PBE gives ZrTiN2 (space group R-3m) (remark: doubtful: it includes the strain energy of another functional's geometry) a formation energy of -1.70 eV atom⁻¹.
PBE+D3(BJ) predicts that Ag2HgIn2S5 (space group P3m1, No. 156) has a formation energy of -0.24 eV atom⁻¹.
PBE gives Rb4ZrPtBr12 (space group P-3m1, No. 164) a formation energy of -1.45 eV atom⁻¹.
SCAN gives CdSnO3 (cadmium metastannate) (space group C2/m, No. 12) (remark: doubtful: it includes the strain energy of another functional's geometry) a formation energy of -1.57 eV atom⁻¹.
PBE+U predicts that Mg16EuAl12 (space group I-43m, No. 217) has a formation energy of -0.06 eV atom⁻¹.
LDA predicts that MnFeCo3Pt3 (space group Pmmm, No. 47) has a formation energy of -0.06 eV atom⁻¹.
LDA gives Ge2BiSbTe5 (space group P3m1, No. 156) (remark: doubtful: it includes the strain energy of another functional's geometry) a formation energy of -0.11 eV atom⁻¹.
LDA predicts that ordered PdRuGe0.5Si0.5 (space group P-6m2, No. 187) has a formation energy of -0.21 eV atom⁻¹.
LDA predicts that YSc2N3 (space group P-3m1, No. 164) has a formation energy of -2.28 eV atom⁻¹.
PBE gives MnFe2Co (space group Pmmm, No. 47) (remark: doubtful) a formation energy of 0.03 eV atom⁻¹.
PBE predicts that Ta2VC3 (space group Immm) has a formation energy of -0.56 eV atom⁻¹.
SevenNet-0 (machine-learned potential) gives TiAgAl2 (space group P4/mmm) a formation energy of -0.27 eV atom⁻¹.